Simulation summary

r²SCAN+rVV10 run on Cl-covered Si(100) at 5.1 Cl atoms/nm², starting from the clean p(2×2) buckled-dimer surface, 1.18 nm² cell finished: mean net atomic charge (Bader) of added Cl with 1 Si neighbours = -0.76 e, average Cl-Si distance for added Cl with 1 bonded Si neighbors = 2.062 angstrom
r2SCAN run on interfacial Pt in the Cu(111)/N-TiN(111) coincidence interface (N-terminated TiN), one solute atom per 0.66 nm², matched at 4:3 surface cells, rotated by 30°, TiN strained by -2.4% and -2.4% (remark: this method missed its lab check; an idealized interface, with no sites tried inside the TiN) finished: change in ideal work of separation per segregant atom, Rice-Wang thermodynamic model, segregant on the TiN fracture surface (negative if embrittling) = 2.83 eV, change in Griffith work of interfacial separation due to the solute, per unit area, solute on the TiN free surface after cleavage = 0.68 J/m²
HISS run on monoclinic HfO2, Ir at an interstitial site, net spin 0 μB at charge +1 and 1 μB at charge 0 (remark: one charge is never the lowest (negative U); the host also self-traps holes; such values missed their lab check) finished: photoluminescence linewidth at 0 K for recombination of a valence-band hole with the defect in charge state 0 = 0.54 eV
LAK on r²SCAN geometries run on amorphous InGaZnO4 (a-InGaZnO4), O atom (bonded to 2 In and 1 Zn; 3.62 Å from the defect) at an O vacancy holding two H (charge +2; as one H on metal and a hydroxyl; the missing O was bonded to 2 In and 1 Zn; nearest metals In at 2.0 Å, In at 2.3 Å, Zn at 2.7 Å, Ga at 3.4 Å and Ga at 3.6 Å) (remark: such values missed their lab check; a learned potential made the glass; the structure isn't a minimum in HSE06) finished: ¹⁷O quadrupolar coupling constant C_Q = 5.15 MHz
LDA run on Al0.75Sc0.25N (wurtzite), Y content 16.7% of cation sites, (0001) film at 0% biaxial strain, one quasi-random Al28Sc12Y8N48 cell, single domain (remark: the same calculation in r2SCAN+rVV10 missed its lab check) finished: d33,f (clamped film, out-of-plane) = 16.09 pm/V
r²SCAN on HSE06 geometries run on 3C-SiC [F-43m, No. 216], N at an interstitial site, 3C polytype, charge 0, spin 1/2, about C2v symmetry, nucleus: C with 4 Si at 1.85 to 1.89 Å, 2.79 Å from the atom with the most spin, mean of 4 alike (remark: in a test radical the isotropic part was over 25% off the all-electron value) finished: ¹³C isotropic hyperfine parameter a_iso = 17.6 MHz, dipolar ¹³C hyperfine coupling constant T (A∥ = a_iso + 2T) = 2.78 MHz
rev-vdW-DF2 run on surface reaction BH2OCH(CH2N(CH3)2)(CH3)(ads) → dmap(ads) + BH2(ads) on Cu(111), dmap: 1-dimethylamino-2-propoxide finished: d_TS(B-O), breaking bond = 2.20 angstrom, ν_imag of the transition state (magnitude, slab frozen) = 279 cm⁻¹, net charge on the adsorbate at the saddle point (Bader partitioning) = -0.63 e, ZPE correction to E_a,fwd = -0.05 eV
PBEsol ΔSCF on r²SCAN+rVV10 geometries run on clean Ru(0001) surface, N atom (bonded to H, C and N, and to Ru of the surface) of intact adsorbed benzotriazole, coverage 0.99 per nm² (remark: its lab check passed, but had no case like this) finished: N 1s binding energy (referenced to the Fermi level, calibrated to one measured line) = 400.51 eV